First-principles data

ordered In0.4Ga0.6P (Cm, monoclinic), (0 1 0)-oriented surface, film thickness 4.0 Å | PBE | E_vac − E_CBM 3.62 eV
yttrium orthoniobate (YNbO4) (P2/c, monoclinic), (0 0 1)-oriented surface, film thickness 5.3 Å | PBEsol | average nearest-neighbor distance 1.909 Å | slab thickness d between the centres of the outermost atoms 4.514 Å | smallest interatomic separation 1.817 Å
1T-CrTe2 (P-3m1), sheet, 1 layer | LDA | electronic DOS in a window of about ±0.2 eV centered on the Fermi energy 0.655 states/eV per atom | spin polarisation in the vicinity of the Fermi level 70.15 % | maximum site-projected spin moment 2.856 Bohr magnetons
PbBr2 (P42/mnm) | PET-OMAD-S (machine-learned potential) | formation enthalpy -1.00 eV per atom; vs experiment: PbBr2 (Pnma): formation enthalpy = -278.7 kJ/mol, or -0.96269 eV/atom
hcp palladium, neutral B interstitial defect, cell size N_atoms = 36 | TPSS (remark: doubtful) | electronic DOS in a window of about ±0.4 eV centered on the Fermi energy 1.491 states/eV per atom
phenacite-type trigermanium tetranitride, (0001)-oriented surface, film thickness 4.6 Å | PBEsol | surface energy 2.24 J/m2
AlBi2O6Sc (I4/m, tetragonal) | SevenNet-0 (machine-learned potential) | mean atomic volume 12.1 Å3/atom
ferroelectric LiNbO3 (R3c), neutral Li vacancy, 40-atom cell, from the pure elements | r2SCAN (remark: doubtful: it includes the strain energy of another functional's geometry) | ΔEf 5.68 eV
Cs4CdPb3Br12 (Im-3m) | PET-OMat-S (machine-learned potential) (remark: doubtful: the cell and its end members may not have kept one structure) | excess enthalpy over a mechanical mixture of Pm-3m CsPbBr3 and Pm-3m CsCdBr3 2.253 meV per atom
Mg3Zn2CdO6 (P31m), Li substituting for Zn, 1 in 6 | PBEsol | substitution energy 0.92 eV
ordered ZrGe0.5Si0.5O4 (P2/m, monoclinic) | r2SCAN | density 5.301 g/cm^3 | average nearest-neighbor distance 1.891 Å | lattice parameter a 4.615 Å | cell length b 3.020 Å | c-axis lattice parameter 9.243 Å | cell angle beta (conventional cell) 91.62 degrees
Hg2PbSn (Cmmm, orthorhombic) | r2SCAN | calculated band gap Eg 0.00 eV
AgLiNb2Te6 (C2/m, monoclinic) | PET-OMat-S (machine-learned potential) | formation enthalpy -0.41 eV per atom
B2 GaIr, Al-on-Ga substitution, sublattice concentration 1/16 | PBEsol | lattice parameter a 3.020 Å | average bond length at the dopant site (8 nearest neighbors) 2.605 Å | change in average atomic volume -0.139 %
ordered W0.5Mo0.5O3 (Pm, monoclinic), freestanding sheet, thickness 1 layer | rev-vdW-DF2 | calculated band gap Eg 1.19 eV
GeO3Ti (R-3, rhombohedral), freestanding sheet, 2-layer slab | rev-vdW-DF2 | calculated direct gap Eg,dir 1.733 eV
S4VW (P-6m2, hexagonal) | PBE | electronic DOS in a window of about ±0.4 eV centered on the Fermi energy 0.297 states/eV per atom | spin polarisation in the vicinity of the Fermi level -19.56 % | maximum site-projected spin moment 0.651 Bohr magnetons
AgCl5Li4 (I4/mmm, tetragonal), Se-on-Cl substitution (next to 1 Ag and 5 Li), 20% Se doping | r2SCAN (remark: doubtful) | total spin magnetic moment of the cell 0.315 Bohr magnetons | maximum site-projected spin moment 0.168 Bohr magnetons
B2NP (R3m, rhombohedral), (11-20)-oriented surface, film thickness 5.8 Å | LDA | surface energy 0.34 J/m2
CaMg5Te6 (Cm, monoclinic), Ga-on-Mg substitution (site 5 of 5), 10% Ga doping | PBEsol | lattice parameter a 24.40 Å | cell length b 4.632 Å | c-axis lattice parameter 7.401 Å | average bond length at the dopant site (4 nearest neighbors) 2.820 Å | change in average atomic volume -0.003 %
YLuSiGeO7 (P1) | SevenNet-l3i5 (machine-learned potential) | mean atomic volume 13.6 Å3/atom
aluminium antimonide (AlSb) (F-43m, cubic), (1 1 0)-oriented surface, film thickness 11.0 Å | HSE06@PBE | IP 5.15 eV; vs experiment: ionisation energy = 5.15 eV (single crystal, (110) face, photoelectric threshold)
NbSeTe, freestanding sheet | PBE (remark: doubtful) | electron work function 4.93 eV
ordered Sn0.5Si0.5O2 (P2_1, monoclinic) | SevenNet-0 (machine-learned potential) | arithmetic mean of the Voigt and Reuss shear moduli 15.35 GPa | E_Hill 36.55 GPa | νH 0.191
AlGa5N6 (P31m, trigonal), (10-10)-oriented surface, film thickness 14.3 Å | PBEsol | average nearest-neighbor distance 1.897 Å | slab thickness d between the centres of the outermost atoms 12.75 Å | smallest interatomic separation 1.831 Å
TaRu2Al (P4/mmm), Ir substituting for Ru, 1 in 16 | revPBE (remark: doubtful: it includes the strain energy of another functional's geometry) | substitution energy 0.01 eV
CdZnNCl (R3m) | MACE-MPA-0 (machine-learned potential) | bulk modulus 28 GPa
Mg3Zn2HgO6 (C2) | MACE-MPA-0 (machine-learned potential) | formation enthalpy -1.95 eV per atom
Ge3SSeTe (P3m1, trigonal) | PBE0@PBE | calculated band gap Eg 1.06 eV
Al3Co4Fe (Im-3m, cubic), Pt-on-Fe substitution, sublattice concentration 1/4 | LDA | electronic DOS in a window of about ±0.4 eV centered on the Fermi energy 0.700 states/eV per atom | spin polarisation in the vicinity of the Fermi level -2.13 % | total spin magnetic moment of the cell 15.71 Bohr magnetons | maximum site-projected spin moment 2.619 Bohr magnetons
NbSe8W3 (Pmm2, orthorhombic), neutral Se vacancy (site 4 of 4), 24-atom cell, μi = μi(pure element) | r²SCAN+D3(BJ) | ΔEf 2.68 eV
ordered Sn0.375Si0.125Ge0.5 (P-43m, cubic), Al-on-Sn substitution, sublattice concentration 1/12 | LDA (remark: doubtful) | electronic DOS in a window of about ±0.4 eV centered on the Fermi energy 0.129 states/eV per atom